DFT results

r2SCAN gives a (0001) thin film of Nb₂Ta₂Hf (thickness ≈ 10 Å, indices referred to the ordered cell) a vacuum work function of 4.01 eV.
HSE06 gives Al₅LiO₈ (space group P4₃32) a calculated maximum gap around the Fermi energy of 7.447 eV and a calculated ε(lowest unoccupied) − ε(highest occupied) of 7.447 eV.
HSE06 predicts that the (11-20) surface of La2CoSi (space group R3m) (8.1 Å film) has a CBM depth below vacuum of 2.88 eV.
BEEF-vdW predicts that Cr substituting for Fe in NiCo₂Fe (space group P4/mmm) (sublattice concentration 1/8) (remark: doubtful: it includes the strain energy of another functional's geometry) has an energy of substitution of 0.65 eV.
PET-OMat-S (machine-learned potential) predicts that PtPd₃Co₈Ni₄ (space group P3m1) has an elastic stiffness coefficient c44 of 67.16 GPa, a maximum zone-centre vibrational frequency of the computational cell of 300.5 cm^-1, a formation energy referenced to the P3m1 phases of NiCo₂Pd and NiCo₂Pt of -1.261 meV/atom, an isotropic Poisson ratio (VRH) of 0.306, a polycrystalline longitudinal sound velocity of 5.388 km/s and a transverse sound velocity v_t of the polycrystalline aggregate of 2.847 km/s.
HSE06 gives a (112̄0) slab of Cd₂NaKSb₂ (space group P3̄m1) (9.6 Å thin film) an ionisation energy of 4.05 eV.
PBEsol gives Mn substituting for Ni in Ni₃IrSi₄ (space group R3) (sublattice concentration 1/12) an energy of substitution of -0.64 eV.
PET-OMAD-S+D3(BJ) (machine-learned potential) gives BeCdZn₂S₂Te₂ (space group Pm) a V/N of 22.6 A^3/atom.
HSE06+D3 gives a two-dimensional structure of GaHgTeI (space group P3m1) (1L) (remark: doubtful) a CBM depth below vacuum of 3.61 eV.
MACE-MPA-0 (machine-learned potential) predicts that a neutral Te-on-Se antisite in Cd4SSeTe2 (space group P-4m2) (32-atom cell, from the pure elements) has a formation energy E_f of 0.27 eV.
SevenNet-l3i5 (machine-learned potential) gives P substituting for As (site 2 of 4) in Mn₄As₆S₃ (space group R3m) (sublattice concentration 1/12) an energy of substitution of -0.10 eV.
HISS predicts that a (101̄0) slab of Zn₂Sc₂O₅ (space group P3̄m1) (5.5 Å thin film) has a CBM depth below vacuum of 3.81 eV.
PBEsol predicts that a (100) slab of AlCoGe (space group P4/nmm) (11.7 Å thin film) has a specific surface energy of 1.56 J/m2.
r2SCAN+rVV10 predicts that CuNi₄Y₂As₃ (space group P4̄m2) has an electronic DOS in a window of about ±0.4 eV centered on the Fermi energy of 0.536 states/eV per atom.
PBEsol predicts that a (110) slab of ZnRh₂B (space group Cmcm) (11.2 Å thin film) has a specific surface energy of 2.33 J/m2.
PET-OMat-S (machine-learned potential) gives V2Ti2O7 (space group C2/m) a lowest optical-branch frequency at the BZ center (negative for an imaginary mode) of -27.19 cm^-1.
PBEsol gives Ba substituting for K in HgKC₂N₂I (space group Cmcm) (sublattice concentration 1/6) (remark: doubtful) an energy of substitution of -0.72 eV.
r2SCAN+D3(BJ)+SOC predicts that a neutral In vacancy defect in InZn₂La₂ (space group P4/mbm) (30 atoms per supercell, pure elements as reference) (remark: doubtful: it includes the strain energy of another functional's geometry) has a formation energy E_f of 2.56 eV.
r2SCAN gives a neutral P antisite on the Ga site in Al₃GaP₂As₂ (space group Amm2) (32 atoms per supercell) a total magnetic moment per cell of 0.002 Bohr magnetons and a largest atomic spin magnetic moment of 0.000 Bohr magnetons.
PBEsol gives Cd₆SSeTe₄ (space group Cm) a calculated maximum gap around the Fermi energy of 0.356 eV and a calculated ε(lowest unoccupied) − ε(highest occupied) of 0.356 eV.
HSE06 predicts that U₂RbKO₆ (space group Fm3̄m) has a magnetization M of 0.20 Bohr magnetons per atom.
PBEsol gives Cl substituting for Te in PbTe (space group Cmcm) (1 in 16) a cell parameter a of 4.441 Å, a b lattice parameter of 7.709 Å, a unit-cell parameter c of 7.836 Å, an average bond length at the dopant site (6 nearest neighbors) of 3.228 Å and a change in average atomic volume of -0.558 %.
HSE06 predicts that As substituting for Si (next to 1 Hf, 5 Si, 1 Ta and 3 V) in VTaHfSi₆ (space group P2) (sublattice concentration 1/24) has an electronic DOS in a window of about ±0.4 eV centered on the Fermi energy of 0.227 states/eV per atom.
OFR2 gives a neutral Zr vacancy defect in InZr₂ScN (space group P4/mmm) (30 atoms per supercell) an electronic DOS in a window of about ±0.4 eV centered on the Fermi energy of 0.569 states/eV per atom.
vdW-DF2 gives CuAuF₆ (space group P2₁/c) (remark: doubtful: it includes the strain energy of another functional's geometry) a ΔE_f of -1.24 eV atom⁻¹.
PBEsol gives In substituting for Al in double perovskite TaAlSr₂O₆ (sublattice concentration 1/4) (remark: doubtful: two programs disagree under PBEsol) an energy of substitution of 4.96 eV.
PBEsol+DMFT predicts that Ni₃Si (space group P6₃/mmc) has a long-time d-shell moment in the paramagnet (maximum over sites) of 0.068 Bohr magnetons and a maximum equal-time d-shell moment of 0.996 Bohr magnetons.
SOGGA predicts that Mg substituting for Zn in TaNi9Zn2 (space group P4/mmm) (1 in 8) (remark: doubtful: it includes the strain energy of another functional's geometry) has an energy of substitution of 0.38 eV.
HISS gives a (101̄0) thin film of VMoC₂ (ca. 10 Å thick, outermost carbon exchanged for silicon) a vacuum work function of 5.05 eV.
HSE06 predicts that NaCrF6 (space group Fm-3m) has a largest atomic spin magnetic moment of 1.128 Bohr magnetons.
PBEsol gives a neutral Zr antisite on the Ba site in RuZrBa₂O₆ (space group Fm3̄m) (30 atoms per supercell, pure elements as reference) a formation energy E_f of 1.12 eV.
HISS gives a (0001) slab of Sc₂Te₃ (space group R3̄c) (9.9 Å thin film) an ionisation energy of 6.21 eV.